Simulation summary

We ran DFT-PBEsol on tetragonal InMgBi in P4/nmm, no. 129 and found that its shear modulus (Hill average) is 8.56 GPa, its Young's modulus (Hill average) is 23.72 GPa, its elastic constant C11 is 49.09 GPa, its elastic constant C12 is 36.64 GPa, its elastic constant C13 is 17.84 GPa and its elastic constant C33 is 68.09 GPa.
We ran PET-OMAD-S (machine-learned potential) on half-Heusler ScPdSb in F-43m (at 1.5 GPa) and found that its volume is 20.5 Å³/atom.